Relaxed structures from a DFT study of these cases:
- an O vacancy with added 2 F near the interface of SiO2 on Si0.75Ge0.25(001) strained to Si
- an O vacancy near the interface of SiO2 on Si0.75Ge0.25(001) strained to Si

They can include metastable forms and reference structures, such as a clean host or a free molecule. Learned potentials proposed many of the starting structures, and made any amorphous part.

A periodic cell (F2Ge20H6O68Si113, charge +1, net moment 1 μB), relaxed in HSE06:
209
Lattice="10.8886 0 0 0 10.8886 0 0.5327 0.1803 30.2467" pbc="T T T"
O 2.813 8.217 0.158
O 8.315 2.733 0.267
Si 4.423 4.145 0.643
Si 1.657 7.124 0.6
Si 3.936 9.338 0.622
Si 1.281 1.306 0.719
Si 7.248 1.583 0.773
Si 9.429 3.801 0.846
Si 7.459 7.4 0.772
Si 9.152 9.127 0.753
Si 2.819 5.441 1.842
Si 5.578 8.223 1.935
Si 2.817 0.049 1.967
Si 8.313 5.543 1.978
Si 0.096 8.22 1.973
Si 5.68 2.785 2.061
Si 8.292 10.869 2.098
Si 0.041 2.631 2.178
Si 4.201 1.419 3.314
Si 1.497 4.094 3.303
Si 4.199 6.799 3.254
Si 1.467 9.57 3.345
Si 6.993 4.168 3.401
Si 9.693 6.826 3.372
Si 6.844 9.57 3.396
Si 9.608 1.3 3.518
Si 2.863 8.186 4.648
Si 2.86 2.776 4.689
Ge 0.13 5.424 4.746
Ge 5.52 5.464 4.736
Si 8.283 8.206 4.693
Ge 5.492 0.035 4.774
Si 8.302 2.773 4.775
Ge 0.115 10.839 4.836
Ge 1.508 1.42 6.141
Si 4.167 4.09 6.133
Ge 1.521 6.845 6.116
Ge 6.931 6.862 6.131
Si 4.142 9.514 6.13
Ge 6.912 1.423 6.158
Si 9.649 4.079 6.169
Si 9.59 9.493 6.172
Si 10.997 2.746 7.546
Si 5.514 2.765 7.519
Si 2.849 5.449 7.52
Si 8.284 5.447 7.503
Si 5.527 8.209 7.517
Si 10.977 8.163 7.503
Si 2.828 10.885 7.513
Si 8.269 10.895 7.525
Si 1.449 9.522 8.848
Si 4.168 1.385 8.854
Si 9.609 1.386 8.883
Si 1.495 4.085 8.885
Si 6.904 4.099 8.852
Si 4.179 6.834 8.879
Si 9.627 6.812 8.862
Si 6.9 9.547 8.884
Si 2.856 2.733 10.247
Si 8.246 2.763 10.227
Si 2.818 8.203 10.224
Si 8.272 8.172 10.212
Ge 10.954 10.856 10.25
Ge 5.541 5.445 10.265
Ge 10.986 5.438 10.254
Ge 5.508 10.919 10.263
Ge 1.496 1.346 11.636
Si 9.577 4.096 11.618
Si 4.138 9.537 11.635
Si 9.567 9.494 11.636
Ge 6.882 1.44 11.685
Si 4.182 4.067 11.662
Ge 1.482 6.847 11.669
Ge 6.939 6.838 11.676
Si 10.908 2.688 12.904
Si 2.869 5.441 13.02
Si 5.505 8.213 12.986
Si 10.915 8.17 13.031
Si 8.198 10.836 12.983
Si 5.516 2.8 13.132
Si 8.298 5.447 13.07
Si 2.806 10.831 13.076
Si 1.347 4.077 14.201
Si 9.597 1.293 14.25
Si 4.183 1.304 14.428
Si 4.253 6.825 14.372
Si 1.408 9.44 14.414
Si 6.828 9.534 14.389
Si 6.957 4.152 14.489
Si 9.587 6.858 14.467
Si 2.783 2.822 15.521
Si 8.338 2.653 15.67
Ge 11.031 5.429 15.734
Si 2.815 8.065 15.726
Si 10.972 10.913 15.661
F 3.889 4.02 15.809
Ge 5.849 5.808 15.824
Si 8.258 8.318 15.783
Ge 5.532 10.89 15.893
O 1.143 1.198 16.299
Si 9.953 3.731 16.975
Si 7.195 1.234 17.128
Si 1.815 6.43 17.105
Si 3.899 9.594 17.091
Si 9.399 9.887 17.11
O 2.356 3.015 17.274
Si 0.774 2.258 17.491
Ge 6.907 7.288 17.488
O 8.309 0.126 17.672
H 2.916 10.521 17.719
Si 3.086 4.49 17.982
O 6.503 2.188 18.275
H 9.481 4.106 18.318
O 4.648 4.169 18.274
O 1.04 7.124 18.372
O 9.991 8.988 18.351
Si 5.278 8.603 18.63
O 0.492 1.459 18.845
Si 6.003 3.554 19.001
O 7.242 4.609 19.039
O 9.499 6.442 19.117
Si 10.586 7.661 19.099
Si 7.906 6.089 19.346
F 2.297 4.375 19.351
O 5.884 9.885 19.458
O 4.712 7.545 19.757
Si 10.919 1.283 20.406
O 5.554 3.224 20.495
O 9.311 1.158 20.649
O 11.024 8.134 20.576
O 7.735 6.33 20.945
O 0.68 10.767 20.886
O 4.627 0.817 21.008
Si 5.603 10.429 20.965
O 0.551 2.602 21.13
Si 4.538 7.676 21.379
Si 4.633 2.358 21.503
O 3.127 2.875 21.478
Si 10.913 9.427 21.542
O 7.021 10.895 21.551
O 3.032 7.213 21.719
Si 8.582 0.243 21.799
O 4.877 9.218 21.766
O 9.334 9.702 21.784
O 1.507 4.951 21.856
Si 1.674 3.334 22.023
O 5.544 6.724 22.189
Si 7.033 6.144 22.404
Si 2.341 6.08 22.653
O 6.992 4.587 22.848
O 0.769 9.155 22.931
O 5.304 2.523 22.955
O 8.76 0.94 23.232
O 3.519 5.26 23.391
O 1.403 2.825 23.52
O 7.754 6.992 23.574
Si 6.253 3.51 23.819
O 1.435 6.781 23.776
H 1.87 3.241 24.249
Si 0.684 8.146 24.189
O 10.05 7.783 24.495
O 7.282 2.581 24.632
Si 8.143 1.215 24.698
O 5.368 4.32 24.901
Si 3.969 5.114 24.925
Si 8.609 7.252 24.93
O 7.225 10.831 25.144
O 1.357 8.824 25.464
O 2.779 4.237 25.596
O 4.133 6.571 25.575
O 9.386 1.46 25.696
O 8.739 5.849 25.736
O 7.967 8.398 25.882
O 5.456 8.863 25.965
Si 6.902 9.592 26.151
H 2.9 10.689 26.179
O 0.78 2.732 26.431
Si 4.564 7.691 26.662
Si 2.169 9.519 26.675
Si 10.168 2.26 26.856
Si 2.055 3.601 26.896
O 9.345 3.625 27.183
Si 8.974 5.208 27.206
O 3.234 8.411 27.24
O 3.132 2.645 27.612
O 6.936 10.225 27.647
O 5.291 4.198 27.668
O 5.406 6.882 27.797
O 1.112 9.996 27.804
O 1.65 4.814 27.864
O 10.193 6.037 27.908
O 5.393 1.491 27.986
O 7.608 5.396 28.041
O 10.33 1.202 28.077
Si 4.588 2.859 28.27
Si 6.032 5.487 28.342
Si 6.162 0.264 28.724
Si 0.574 5.563 28.801
Si 11.019 10.804 28.8
O 9.925 9.776 29.425
O 1.359 6.771 29.529
O 5.107 10.226 29.534
H 7.722 7.337 29.585
O 7.221 0.952 29.722
O 4.436 3.157 29.854
O 10.894 4.5 29.865
O 5.792 5.393 29.949
H 2.381 2.436 30.009
O 0.94 0.409 30.101

A periodic cell (F2Ge20H6O68Si113), relaxed in HSE06:
209
Lattice="10.8886 0 0 0 10.8886 0 0.5327 0.1803 30.2467" pbc="T T T"
O 2.823 8.208 0.173
O 8.328 2.73 0.27
Si 4.419 4.122 0.646
Si 1.665 7.11 0.597
Si 1.297 1.281 0.707
Si 3.94 9.328 0.657
Si 7.261 1.575 0.768
Si 7.471 7.396 0.788
Si 9.165 9.117 0.773
Si 9.442 3.798 0.854
Si 2.834 5.437 1.845
Si 2.836 0.058 1.984
Si 8.336 5.545 1.991
Si 0.118 8.217 1.977
Si 5.597 8.225 1.957
Si 5.702 2.783 2.058
Si 8.313 10.873 2.102
Si 0.068 2.625 2.169
Si 4.232 1.431 3.326
Si 1.524 4.096 3.308
Si 4.218 6.801 3.26
Si 1.486 9.577 3.348
Si 7.014 4.171 3.401
Si 9.721 6.832 3.383
Si 6.873 9.579 3.409
Si 9.634 1.308 3.519
Si 2.898 8.211 4.649
Si 2.91 2.807 4.702
Ge 5.554 5.478 4.737
Si 8.326 8.226 4.705
Ge 5.537 0.062 4.785
Si 8.343 2.794 4.776
Ge 0.175 5.444 4.754
Ge 0.151 10.858 4.84
Ge 1.556 1.447 6.13
Ge 1.563 6.881 6.122
Ge 6.967 6.876 6.127
Si 4.182 9.544 6.13
Ge 6.962 1.452 6.17
Si 4.221 4.123 6.162
Si 9.696 4.101 6.171
Si 9.635 9.518 6.187
Si 2.886 0.049 7.511
Si 8.331 0.048 7.537
Si 0.176 2.779 7.539
Si 5.594 2.809 7.546
Si 2.908 5.514 7.531
Si 8.338 5.48 7.499
Si 0.149 8.206 7.525
Si 5.579 8.243 7.505
Si 4.231 1.435 8.861
Si 9.693 1.424 8.889
Si 1.555 4.14 8.87
Si 7.008 4.135 8.889
Si 9.669 6.847 8.861
Si 4.239 6.907 8.9
Si 1.513 9.594 8.856
Si 6.952 9.577 8.869
Ge 5.579 0.063 10.248
Si 2.94 2.828 10.235
Ge 11.027 5.466 10.239
Si 8.33 8.227 10.209
Si 2.893 8.317 10.246
Si 8.387 2.804 10.271
Ge 5.626 5.51 10.253
Ge 11.038 10.924 10.286
Ge 6.997 1.436 11.644
Ge 1.58 1.476 11.631
Ge 1.509 6.922 11.586
Si 9.631 9.54 11.638
Si 4.288 4.145 11.659
Si 9.728 4.119 11.712
Ge 7.01 6.895 11.684
Si 4.203 9.662 11.695
Si 2.93 5.586 12.915
Si 10.966 8.195 13.007
Si 5.581 8.293 12.992
Si 8.304 10.887 13.017
Si 2.923 0.2 13.109
Si 0.248 2.793 13.075
Si 5.679 2.826 13.053
Si 8.382 5.489 13.067
Si 1.447 9.626 14.227
Si 9.692 1.37 14.301
Si 1.689 4.238 14.329
Si 4.228 6.947 14.317
Si 6.904 9.575 14.415
Si 4.308 1.619 14.517
Si 7.061 4.146 14.454
Si 9.66 6.847 14.482
Si 2.808 8.361 15.578
Si 10.935 10.797 15.641
Si 3.545 3.599 15.671
Ge 5.404 5.375 15.703
Si 8.477 2.728 15.762
Ge 11.154 5.453 15.768
Si 8.135 8.104 15.807
Ge 5.598 0.118 15.86
O 1.114 0.859 16.471
Si 10.268 3.643 17.034
Si 1.713 6.873 16.984
Si 7.336 1.177 17.122
Si 3.986 9.697 17.067
Si 9.347 9.673 17.055
F 3.12 6.231 17.434
Ge 6.668 6.933 17.421
O 8.339 10.858 17.55
Si 0.869 1.896 17.684
H 3.069 10.612 17.785
Si 3.284 3.452 17.985
O 2.367 2.142 18.297
O 4.841 3.495 18.426
H 9.782 4.094 18.352
O 0.955 7.283 18.354
O 9.851 8.95 18.433
O 6.866 1.872 18.517
Si 5.236 8.488 18.599
O 10.863 1.138 18.802
F 2.528 4.499 18.91
O 7.366 4.374 19.107
O 9.425 6.386 19.096
Si 10.476 7.632 19.136
Si 6.249 3.199 19.178
Si 7.859 5.926 19.332
O 5.895 9.71 19.506
O 4.575 7.482 19.723
Si 10.776 1.122 20.409
O 10.888 8.019 20.648
O 5.844 2.946 20.703
O 9.212 1.083 20.844
O 0.628 2.441 20.946
O 7.675 6.2 20.938
O 0.585 10.644 20.942
Si 5.572 10.264 21.002
O 4.606 0.666 21.075
O 3.23 2.851 21.309
Si 4.438 7.557 21.339
Si 4.681 2.21 21.551
Si 10.844 9.314 21.615
O 1.504 4.8 21.742
O 2.931 7.12 21.711
O 6.957 10.713 21.677
O 4.805 9.072 21.793
Si 1.734 3.185 21.85
O 9.285 9.598 21.95
Si 8.504 11.011 21.942
O 5.445 6.569 22.116
Si 6.939 6.025 22.378
Si 2.255 5.948 22.594
O 6.908 4.479 22.872
O 0.764 9.033 22.974
O 5.169 2.419 23.08
O 1.505 2.625 23.346
O 8.671 0.852 23.359
O 3.443 5.182 23.375
O 7.616 6.891 23.574
O 1.284 6.589 23.709
Si 6.16 3.437 23.868
H 1.921 3.068 24.089
Si 0.599 7.973 24.178
O 9.937 7.69 24.426
O 7.195 2.54 24.716
Si 8.05 1.174 24.799
O 5.3 4.303 24.927
Si 3.89 5.073 24.909
Si 8.506 7.175 24.9
O 7.12 10.799 25.233
O 1.25 8.554 25.519
O 2.713 4.179 25.575
O 4.034 6.535 25.565
O 8.684 5.793 25.74
O 9.294 1.421 25.798
O 7.889 8.334 25.862
O 5.385 8.814 25.995
H 2.763 10.522 26.002
Si 6.835 9.523 26.19
O 0.74 2.68 26.44
Si 2.073 9.391 26.63
Si 4.491 7.631 26.665
Si 10.131 2.233 26.907
Si 2.019 3.555 26.888
O 9.333 3.613 27.229
Si 8.955 5.193 27.219
O 3.172 8.356 27.263
O 3.118 2.62 27.608
O 5.305 4.142 27.675
O 6.905 10.135 27.697
O 5.35 6.818 27.781
O 1.058 9.968 27.753
O 1.624 4.779 27.852
O 10.184 6.03 27.898
O 5.377 1.445 27.993
O 10.327 1.195 28.14
O 7.596 5.397 28.062
Si 4.575 2.819 28.274
Si 6.014 5.449 28.341
Si 6.158 0.232 28.744
Si 0.569 5.554 28.79
Si 11.023 10.773 28.806
O 9.931 9.753 29.44
O 1.372 6.755 29.516
H 7.73 7.334 29.601
O 5.1 10.224 29.574
O 7.231 0.945 29.712
O 4.427 3.13 29.858
O 10.89 4.504 29.864
O 5.776 5.372 29.946
H 2.369 2.411 29.981
O 0.995 0.348 30.088
